{"formula": "γ-ZrH", "xc": "r²SCAN", "mean interband ε″ (800–2500 nm)": 23}
{"formula": "CrInAsO6", "sg": "P4_2nm, No. 102", "xc": "r²SCAN+U", "average net Bader charge per In atom [e]": 2.05, "average net Bader charge per Cr atom [e]": 2.10, "average net Bader charge per As atom [e]": 2.89, "average net Bader charge per O atom [e]": -1.17}